Computed values

## Sr2SnO2Se2 (C2/m)
r²SCAN results
strontium phonon band centre: 127 cm-1
tin phonon band centre: 152 cm-1
oxygen phonon band centre: 396 cm-1
selenium phonon band centre: 122 cm-1